First-principles data

## vapor-phase abstraction reaction of AlH(CH$_{3}$)$_{2}$ with hydrogen atoms producing AlH(CH$_{2}$)(CH$_{3}$) and H$_{2}$
r2SCAN-D4//ωB97X-D3(BJ) results
remark: the same calculation in ωB97M-V missed its lab check on activation energies
activation enthalpy at 298 K (from separated reactants, doublet path): 0.1 kJ/mol

## the gas-phase reaction SiH3(tBu) → SiH4 + Me2C=CH2
r2SCAN-D4//PBE0-D3(BJ) results
remark: not checked against measurements
activation enthalpy at 298 K (one step): 338.8 kJ/mol

## silyl-transfer reaction MoOF$_{4}$ + SiH$_{4}$ → MoO(SiH$_{3}$)F$_{3}$ + HF in the gas phase
PW6B95-D3(BJ)//ωB97X-D3(BJ) (ωB97X-V for some structures) results
remark: not checked against measurements
activation enthalpy at 298 K (from separated reactants, singlet path): 180.5 kJ/mol

## gas-phase reaction Zr(NHtBu)(NMe2)3 → Zr(NH2)(NMe2)3 + Me2C=CH2
CCSD(T)//PBE0-D3(BJ) results
remark: not checked against measurements
activation enthalpy at 298 K (one step): 280.5 kJ/mol